First-principles data

ordered In₀.₅Ga₀.₅Se [Pmn2₁] by GGA-PBEsol → formation energy -0.47 eV/atom
In₄AlGaAs₄Sb₂ [P3m1], (1,1) superlattice by GGA-PBEsol → formation energy -0.18 eV/atom